First-principles data

Crystal	System	Functional	Energy relative to the unstrained structure [meV per atom]	σ_uniaxial (tensile > 0) [GPa]
zinc-blende BAs	ε_[110] = -1.5%, uniaxial	GGA-PBEsol	3.044	-4.769